With GGA-PBEsol, we obtain for Co<sub>3</sub>Cu<sub>5</sub> [P4/mmm] a net spin moment of 0.60 μB/atom.
With DFT-LDA, we obtain for Co2Cu3Al3 [Pmmm] a net spin moment of 0.05 μB/atom.
With r²SCAN, we obtain for RbSmO2 [R-3m] a net spin moment of 1.25 μB/atom.
With r²SCAN, we obtain for Mo<sub>4</sub>Cr<sub>3</sub>WMn<sub>4</sub>Mg<sub>4</sub> [P-43m] (remark: doubtful) a net spin moment of 1.11 μB/atom.
With PBEsol+SOC, we obtain for UFe2P2 [P4/nmm] (under biaxial strain of +0.5% in the (001) plane) a net spin moment of 0.01 μB/atom.
With GGA-PBEsol, we obtain for Co9Cu5 [Amm2] (+2.4% biaxial strain in the (001) plane) a net spin moment of 1.03 μB/atom.
Calculations on HfVS4 [C2/m] (on the lattice of HfSnS4) with rev-vdW-DF2 yield a net spin moment of 0.17 μB/atom.
With HSE, we obtain for Cr<sub>2</sub>NbVO<sub>8</sub> [P2/m] (in the unit cell of Ti<sub>2</sub>NbVO<sub>8</sub>) a net spin moment of 0.50 μB/atom.
With r²SCAN, we obtain for BaCaMnCoO<sub>5</sub> [I4/mmm] (ε_[001] = -1%, uniaxial) a net spin moment of 0.78 μB/atom.
With r²SCAN, we obtain for Mn<sub>2</sub>SnSe<sub>4</sub> [I-42m] (in the unit cell of Mn<sub>2</sub>GeSe<sub>4</sub>) (remark: doubtful: it relaxed to a cell whose proportions differ from the given one's by over 8%) a net spin moment of 0.00 μB/atom.
Calculations on PuIn<sub>3</sub> [P4/mmm] (ε<sub>biax</sub> = +2.4% in the (001) plane, all other strains zero) with HSE (remark: not the ground state) yield a net spin moment of 0.00 μB/atom.
With GGA-PBEsol, we obtain for AgMnTiS<sub>4</sub> [Imma] (ε<sub>biax</sub> = +3% in the (001) plane, all other strains zero) a net spin moment of 0.00 μB/atom.
Calculations on CrNi<sub>3</sub>S<sub>4</sub> [P-43m] with PBEsol+SOC yield a net spin moment of 0.08 μB/atom.
Calculations on Co<sub>3</sub>NiAl<sub>2</sub> [Cm] with HISS yield a net spin moment of 1.01 μB/atom.
With WC, we obtain for Fe<sub>3</sub>Co<sub>2</sub>PdNi<sub>6</sub> [Pmm2] a net spin moment of 1.29 μB/atom.
With revM06, we obtain for RaVF<sub>6</sub> [R-3m] a net spin moment of 0.12 μB/atom.